First-principles data

| Compound | Method | Result |
|---|---|---|
| Al (111) on Ni2Ge (100) | r2SCAN+rVV10 | work of separation 2.82 J/m²; shortest distance across 2.32 Å; contact potential -0.79 eV |
| CuGaSe2 (110) on SnO (001) | r2SCAN+rVV10 | work of separation 0.41 J/m²; shortest distance across 2.58 Å; interface dipole 0.92 eV |